First-principles data

compound; symmetry; case; functional; result
GaV2; Pnma, no. 62; -; r2SCAN; "mean Bader effective charge QB of V 0.49 e; mean Bader effective charge QB of Ga -0.99 e"
MoNiRu2; P4/mmm; 99Ru Mössbauer spectrum; r2SCAN; "Ru isomer shift relative to Ru metal 0.04 mm/s; Ru quadrupole coupling constant 0.31 mm/s; ruthenium electric field gradient (Vzz) 3.96 ×10²¹ V/m²; ηQ(Ru) 0.03"
RhNaBr4; C2/m, no. 12; -; HSE06; "calculated minimum vertical gap between the valence and conduction bands 2.52 eV; calculated fundamental gap including spin–orbit effects 1.96 eV"
C24H18N10O10; P-1, no. 2; -; r2SCAN+rVV10; "E_hull 435 meV/atom; E_coh 5.00 eV per atom; mass per unit volume 1.67 g cm⁻³"